Computed values

1T-PtSSe, 2D form, 2 layers / PBE+D3(BJ) / mean NN distance 2.445 Å / geometric thickness (center to center of the outermost atoms) 7.410 Å / avg. interlayer spacing 4.864 Å
cubic MgCuSn (No. 216), (110) slab, 6.5 Å film / PBEsol / mean NN distance 2.623 Å / vertical distance between the film's topmost and bottommost nuclei 4.479 Å / separation of the closest pair of atoms 2.584 Å
Ni3Fe, film with its surfaces parallel to the (111) planes, about 8 Å thick, with Pd for the outermost Ni / PBE / mean NN distance 2.477 Å / geometric thickness (center to center of the outermost atoms) 6.597 Å / separation between a replacement atom and the closest atom in the rest of the thin film 2.526 Å
hcp Li (No. 194), (0001) slab, 5.1 Å film / PBE / mean NN distance 2.918 Å / vertical distance between the film's topmost and bottommost nuclei 2.334 Å / separation of the closest pair of atoms 2.918 Å
wurtzite GaAs, (11-20) slab, 12.0 Å film / PBEsol / mean NN distance 2.428 Å / vertical distance between the film's topmost and bottommost nuclei 10.39 Å / separation of the closest pair of atoms 2.400 Å
rhombohedral ordered Ge0.5Sn0.5S0.5Se0.5 (No. 160), (11-20) slab, 8.0 Å film / PBEsol / mean NN distance 2.525 Å / vertical distance between the film's topmost and bottommost nuclei 6.133 Å / separation of the closest pair of atoms 2.436 Å
PtS2 (P-3m1), sheet, 3 layers / PBE+D3(BJ) / mean NN distance 2.389 Å / geometric thickness (center to center of the outermost atoms) 11.92 Å / avg. interlayer spacing 4.734 Å
tetragonal TaVN (No. 129), (100) slab, 7.7 Å film / PBE / mean NN distance 2.069 Å / vertical distance between the film's topmost and bottommost nuclei 6.211 Å / separation of the closest pair of atoms 1.953 Å